We ran r2SCAN meta-GGA on the point defect Sb_{Te}^0 in rhombohedral LiSbTe2 in R-3m (biaxial ε_∥ = -1%, (0001) plane in the ordered lattice's basis, cell size 28 atoms, μ_i at pure-element values) (remark: doubtful: it includes the strain energy of another functional's geometry) and found that its formation enthalpy is 0.99 eV.
We ran DFT (PBEsol) on the point defect Ga_{B}^0 in rhombohedral GaBP2 in R3m (pure-element reservoirs, 28-atom supercell) and found that its formation enthalpy is -0.77 eV.
When the point defect V_{Mo}^0 (site 1 of 2) in trigonal W2Mo2S5Se3 in P3m1 (pure-element reservoirs, 36-atom supercell) is calculated with PBE+D3(BJ), the formation enthalpy is 6.78 eV.
When the point defect V_{La}^0 in hexagonal LaIr3Ge2 in P6/mmm (pure-element reservoirs, 36-atom supercell) is calculated with r2SCAN meta-GGA, the formation enthalpy is 4.63 eV.
We ran PET-MAD-S 1.6 (machine-learned potential) on the point defect N_{i}^0 in rhombohedral Ga2NP in R3m (pure-element reservoirs, 28-atom supercell) and found that its formation enthalpy is 2.30 eV.
When the point defect V_{Te}^0 (next to 3 Ge) in rhombohedral GeSb2Te4 in R3m (pure-element reservoirs, 28-atom supercell) is calculated with PET-OMat-S (machine-learned potential) (remark: doubtful: it includes the strain energy of another functional's geometry), the formation enthalpy is 1.45 eV.
When a neutral Co interstitial in NiCo2S4 in I41/amd (28-atom cell, from the pure elements) is calculated with DFT (PBEsol), the formation enthalpy is 0.45 eV.
We ran r2SCAN meta-GGA on the point defect In_{Al}^0 in tetragonal ZnAlInSe4 in I-4 (pure-element reservoirs, 35-atom supercell) and found that its formation enthalpy is 0.86 eV.
We ran DFT (PBEsol) on the point defect V_{Re}^0 in tetragonal Ti2ReB2 in P4/mbm (pure-element reservoirs, 30-atom supercell) and found that its formation enthalpy is 3.74 eV.
When the point defect V_{S}^0 (next to 1 Bi and 1 Sb) in monoclinic BiSbS3 in C2 (pure-element reservoirs, 30-atom supercell) is calculated with SevenNet-l3i5+D3(BJ) (machine-learned potential), the formation enthalpy is 1.24 eV.
When the point defect Li_{i}^0 in monoclinic ordered Sc0.875In0.125N in C2/m (pure-element reservoirs, 32-atom supercell) is calculated with r2SCAN meta-GGA (remark: doubtful: it includes the strain energy of another functional's geometry), the formation enthalpy is 2.73 eV.
When a neutral H interstitial in LaYGeO5 in Pc (32-atom cell, from the pure elements) is calculated with DFT (PBE), the formation enthalpy is 2.03 eV.
When a neutral O vacancy (next to 4 Sn) in MgSn2O3 in P21/m (24-atom cell, from the pure elements) is calculated with SevenNet-l3i5+D3(BJ) (machine-learned potential), the formation enthalpy is 3.53 eV.
We ran DFT (PBE) on the point defect V_{Si}^0 (next to 1 Co and 3 Ni) in orthorhombic CoNi4Si10 in Immm (pure-element reservoirs, 30-atom supercell) and found that its formation enthalpy is 1.25 eV.
When the point defect V_{N}^0 (next to 1 Nb and 5 Ti) in tetragonal Ti3NbN4 in P4/mmm (pure-element reservoirs, 32-atom supercell) is calculated with r2SCAN meta-GGA (remark: doubtful: it includes the strain energy of another functional's geometry), the formation enthalpy is 2.89 eV.
We ran DFT (PBEsol) on a neutral H interstitial in TiTaSi4 in Amm2 (30-atom cell, from the pure elements) and found that its formation enthalpy is 1.27 eV.
When the point defect Al_{In}^0 (site 1 of 2) in monoclinic In2Ga3AlAs6 in Pm (pure-element reservoirs, 24-atom supercell) is calculated with SCAN (remark: doubtful: it includes the strain energy of another functional's geometry), the formation enthalpy is -0.55 eV.
When a neutral Si-on-W antisite (next to 2 Ge and 8 Si) in W2GeSi3 in Pm (24-atom cell, from the pure elements) is calculated with DFT-LDA (remark: doubtful: it includes the strain energy of another functional's geometry), the formation enthalpy is 4.34 eV.
We ran r²SCAN+rVV10 on the point defect V_{Nb}^0 (site 1 of 2) in orthorhombic Nb2WMoSe8 in Pmm2 (pure-element reservoirs, 24-atom supercell) (remark: doubtful: it includes the strain energy of another functional's geometry) and found that its formation enthalpy is 5.17 eV.
When the point defect V_{O}^0 in tetragonal CaO in I4/mmm (biaxially strained by +3% in the (001) plane, supercell of 32 atoms, oxygen-rich) is calculated with PBEsol+D3(BJ) (remark: doubtful: it includes the strain energy of another functional's geometry), the formation enthalpy is 6.74 eV.
When the point defect O_{i}^0 in AlB2-type TaB2 (boron-rich, 24 atoms/cell) is calculated with optB88-vdW (remark: doubtful: it includes the strain energy of another functional's geometry), the formation enthalpy is 2.03 eV.
When the point defect V_{S}^0 in paraelectric SbSI (pure-element reservoirs, 24-atom supercell) is calculated with PET-OMat-S+D3(BJ) (machine-learned potential), the formation enthalpy is 1.66 eV.
When a neutral Sn vacancy in SnSi5 in P2/m (24-atom cell, Sn-rich) is calculated with DFT (PBE), the formation enthalpy is 2.28 eV.
We ran DFT (PBE) on a neutral Ga vacancy in CaGa2 in P63/mmc (24-atom cell, Ga-rich) and found that its formation enthalpy is 1.57 eV.